crystal, space group, system, functional, shear modulus [GPa], Young's modulus of elasticity [GPa]
monoclinic AuIrSe4 (gold iridium selenide), #10, NSP calculation, r2SCAN+rVV10, 40.8, 99.8
tetragonal KAuSe2 (potassium gold selenide), #127, -, r2SCAN+rVV10, 14, 36